Task: estimate the r2SCAN meta-GGA result for ZrTaNb$_{2}$N$_{4}$ (P3m1) (+2.4% biaxial strain in (0001), no Poisson relaxation).
Answer: N(E) within ~0.2 eV of E$_{F}$ 0.254 states/eV per atom, strain energy 29.07 meV atom⁻¹ and direction-averaged in-plane stress σ$_{ip}$ (positive for tension) 17.00 GPa

Task: estimate the DFT-LDA result for TaAg (P4/nmm).
Answer: N(E) within ~0.2 eV of E$_{F}$ 0.807 states/eV per atom and mean carrier speed at the Fermi energy 3.994 10⁵ m/s

Task: estimate the SCAN result for VRuSi (F-43m).
Answer: N(E) within ~0.2 eV of E$_{F}$ 1.380 states/eV per atom and mean carrier speed at the Fermi energy 2.471 10⁵ m/s

Task: estimate the rev-vdW-DF2 result for δ2-MoN.
Answer: N(E) within ~0.2 eV of E$_{F}$ 0.458 states/eV per atom and mean carrier speed at the Fermi energy 7.044 10⁵ m/s